Computed values

crystal; symmetry; system; theory; result
RbScSe₂; #166; Se-site As (AsSe); the study of a defect (r²SCAN+rVV10, against HSE06's band edges, with one trapped carrier's self-interaction removed); "classical energy barrier to non-radiative capture at the defect 0.69 eV; acceptor PL peak energy 1.11 eV; defect formation energy E_f (E_F at midgap, most favorable chemical potentials) 0.80 eV"
Nb₁₂WO₃₃; #5; O-site N (NO); r²SCAN, against HSE06's band edges; "classical energy barrier to non-radiative capture at the defect 0.08 eV; acceptor PL peak energy 0.62 eV"
LaV₃O₉; #11; O-site N (N_O); r²SCAN, against HSE06's band edges; "classical energy barrier to non-radiative capture at the defect 0.63 eV; acceptor PL peak energy 1.52 eV"